First-principles data

Q: What does DFT-r2SCAN give for La2ONBr (C2/m)?
A: The Bader partial charge averaged over La sites is 1.94 e, the Bader partial charge averaged over O sites is -1.38 e, the Bader partial charge averaged over N sites is -1.69 e and the Bader partial charge averaged over Br sites is -0.81 e.

Q: What does r²SCAN shifted to the HSE06 gap give for CrTiVSe₄ (Cm)?
A: The calculated absorption onset relative to the band gap is 0.20 eV, the direct absorption edge (α = 10 μm⁻¹) is 1.40 eV, the coefficient of direct absorption for 589 nm light is 25 per μm and the ideal solar conversion efficiency of a 0.5 micron thick PV cell without phonon-assisted absorption is 27.3 %.

Q: What does r²SCAN+rVV10 give for C12H12Cl2CuN8O8 (C2/m)?
A: The magnetisation μ0M is 0.027 T.

Q: What does r²SCAN+rVV10 shifted to the HSE06 gap give for Ca(N₃)₂·2H₂O (P2₁/c)?
A: The calculated absorption onset relative to the band gap is 0.14 eV, the direct absorption edge (α = 10 μm⁻¹) is 5.98 eV, the coefficient of direct absorption for 589 nm light is 0.00 per μm and the ideal solar conversion efficiency of a 0.5 micron thick PV cell without phonon-assisted absorption is 0.0 %.

Q: What does DFT-r2SCAN give for MnPd5Au2 (I4/mmm)?
A: The enthalpy of formation is -0.24 eV per atom.

Task: estimate the DFT-r2SCAN result for antifluorite potassium oxide.
Answer: formation energy relative to the convex hull 0.0 meV/atom, atomization energy per atom 2.68 eV per atom and density 2.43 g/cc
Measurements on it find a cohesive energy of 789 kJ/mol (atomization enthalpy from thermochemical formation enthalpies) and a density of 2.32 g/cm³ (CaF2 type).

Task: estimate the DFT-r2SCAN result for KAgBe2F6 (C2/c).
Answer: m*h,a 5.8 m_e and effective mass of holes in the b direction 6.1 m_e

Q: What does r²SCAN+rVV10 give for La6Rh2IrTe3 (C2/m)?
A: The La 5d electron count per atom (filled states) is 2.0, the occupied La 5d band center relative to the Fermi level is -2.58 eV, the La 4f electron count per atom (filled states) is 0.2, the occupied La 4f band center relative to the Fermi level is -2.12 eV, the Rh 4d electron count per atom (filled states) is 8.4 and the occupied Rh 4d band center relative to the Fermi level is -2.32 eV.

Task: estimate the DFT-r2SCAN result for Sc₅Ga₃ (P6₃/mcm).
Answer: nearest-neighbour bond length d(Sc–Ga) 2.80 angstrom

Task: estimate the DFT-r2SCAN result for In₆IrO₁₂ (R3̄).
Answer: me* (∥ ab) 9.3 m_e and electron effective mass along c 15 m_e

Task: estimate the DFT-r2SCAN result for Fe₄Zn₅ (I4/mmm).
Answer: Im ε_inter at ħω = 3 eV 12 and Im ε_inter at ħω = 5 eV 9.6

Task: estimate the DFT-r2SCAN result for Fr₃Mg₂F₇ (I4/mmm).
Answer: calculated minimum direct band gap 6.66 eV, calculated band gap with SOC 6.03 eV and calculated spin-orbit-corrected direct band-gap energy 6.08 eV